First-principles data

crystal; symmetry; case; method; remark; result
VIr4Si5; P3m1; -; HSE06 hybrid DFT; -; density of states within about 0.2 eV of the Fermi energy 0.288 states/eV per atom
IrAl2; Fm-3m; uniaxial [111] strain of -1%; SCAN; -; "density of states within about 0.2 eV of the Fermi energy 0.393 states/eV per atom; average band velocity magnitude at E_F 8.922 10⁵ m/s; E_strained − E_unstrained 0.887 meV per atom; stress along the uniaxial loading direction (positive for tension) -1.718 GPa"
Ca2MgAg4In3; P-4m2; -; DFT-LDA; -; density of states within about 0.2 eV of the Fermi energy 0.508 states/eV per atom
FeRuPd2; P3m1; -; v2-sregTM; -; "density of states within about 0.2 eV of the Fermi energy 0.938 states/eV per atom; average band velocity magnitude at E_F 3.571 10⁵ m/s; electron spin polarization in an energy window around E_F 12.52 %; highest spin moment of any atom 2.421 μ_B"
PdCo3GeSi3; R3; -; DFT (PBEsol); -; density of states within about 0.2 eV of the Fermi energy 0.438 states/eV per atom
monteponite (CdO); -; biaxially strained by -1.6% in the (001) plane; optB88-vdW; -; density of states within about 0.2 eV of the Fermi energy 0.149 states/eV per atom
Nb8Cu; I4/mmm; -; vdW-DF-C09; -; density of states within about 0.2 eV of the Fermi energy 1.042 states/eV per atom
PuRh3; Pm-3m; biaxially strained by +3.6% in the (111) plane; SG4; -; "density of states within about 0.2 eV of the Fermi energy 4.061 states/eV per atom; average band velocity magnitude at E_F 0.982 10⁵ m/s; E_strained − E_unstrained 34.22 meV per atom; mean in-plane stress σ_∥ (positive = tensile) 9.616 GPa"
TaW2Al; Fm-3m; on the lattice of TaW2Cu; r2SCAN meta-GGA; -; "density of states within about 0.2 eV of the Fermi energy 0.860 states/eV per atom; average band velocity magnitude at E_F 4.588 10⁵ m/s"
ReNi2Pd2Cu3; P4mm; -; DFT (PBEsol); -; "density of states within about 0.2 eV of the Fermi energy 0.918 states/eV per atom; electron spin polarization in an energy window around E_F 1.00 %; highest spin moment of any atom 0.679 μ_B"
CuCdGe2As4; I-4; -; DFT (PBEsol); -; density of states within about 0.2 eV of the Fermi energy 0.442 states/eV per atom
W3Pb; Pm-3n; -; mBEEF; -; density of states within about 0.2 eV of the Fermi energy 0.538 states/eV per atom
Au2AgCu2Sn2; C2/m; -; r2SCAN meta-GGA; doubtful; density of states within about 0.2 eV of the Fermi energy 0.306 states/eV per atom
Eu4MgIn3; R-3m; on the lattice of Ca4MgIn3; DFT (PBEsol); -; "density of states within about 0.2 eV of the Fermi energy 2.109 states/eV per atom; electron spin polarization in an energy window around E_F 71.85 %; Voigt–Reuss–Hill shear modulus 20.23 GPa; modulus of elasticity (Hill average) 52.55 GPa; single-crystal elastic constant C11 88.03 GPa; single-crystal elastic constant C12 27.38 GPa"
VNbCo6; P-6m2; in the VCrCo6 lattice; PBEsol+SOC; -; density of states within about 0.2 eV of the Fermi energy 0.826 states/eV per atom
EuCuSCl; P4/nmm; -; r2SCAN meta-GGA; -; "density of states within about 0.2 eV of the Fermi energy 1.442 states/eV per atom; electron spin polarization in an energy window around E_F 99.06 %; highest spin moment of any atom 6.549 μ_B"
CrPdP; P-62m; up-up-down spin configuration; DFT-LDA; -; "density of states within about 0.2 eV of the Fermi energy 0.896 states/eV per atom; electron spin polarization in an energy window around E_F -10.33 %; highest spin moment of any atom 2.501 μ_B; magnetic energy difference ΔE vs. the FM-start calculation 90.25 meV per Cr atom"
VMn2Si; P4/mmm; -1.5% biaxial strain in the (001) plane; WC; -; "density of states within about 0.2 eV of the Fermi energy 0.846 states/eV per atom; average band velocity magnitude at E_F 2.416 10⁵ m/s; electron spin polarization in an energy window around E_F -44.02 %; highest spin moment of any atom 0.477 μ_B; MAE per atom (> 0 for easy axis) 0.013 meV per atom; magnetocrystalline anisotropy energy density (positive for an easy axis) 0.187 MJ/m³"
Sr2CaRuO6; I4/m; -; r²SCAN+SOC; -; "density of states within about 0.2 eV of the Fermi energy 0.315 states/eV per atom; highest spin moment of any atom 1.409 μ_B; largest single-atom μ_orb (magnitude) 0.030 μ_B"
Ti2GaC; R3m; uniaxial [1-100] strain of -2%; HISS+SOC; -; "density of states within about 0.2 eV of the Fermi energy 0.217 states/eV per atom; average band velocity magnitude at E_F 6.189 10⁵ m/s"
TiRuFeAl; F-43m; -; DFT (PBEsol); -; "density of states within about 0.2 eV of the Fermi energy 0.916 states/eV per atom; average band velocity magnitude at E_F 2.504 10⁵ m/s; electron spin polarization in an energy window around E_F -54.45 %; Voigt–Reuss–Hill shear modulus 100.9 GPa; modulus of elasticity (Hill average) 260.6 GPa; single-crystal elastic constant C11 332.4 GPa"
ordered V3Sn0.5Si0.5; Pm-3; -; r2SCAN meta-GGA; doubtful: the cells may be in different spin or electronic states, so their differences needn't come from the stated change; "density of states within about 0.2 eV of the Fermi energy 1.389 states/eV per atom; Voigt–Reuss–Hill shear modulus 51.83 GPa; modulus of elasticity (Hill average) 142.3 GPa; single-crystal elastic constant C11 255.6 GPa; single-crystal elastic constant C12 152.6 GPa; single-crystal elastic constant C44 52.05 GPa"
Ta3Ru; P4/mmm; -; HSE06 hybrid DFT; -; "density of states within about 0.2 eV of the Fermi energy 0.267 states/eV per atom; average band velocity magnitude at E_F 8.187 10⁵ m/s"
Ag5Au2; I4/mmm; +1% biaxial strain in the (100) plane; DFT-LDA; doubtful: the k-mesh, or the interpolation on it, may be too coarse; density of states within about 0.2 eV of the Fermi energy 0.236 states/eV per atom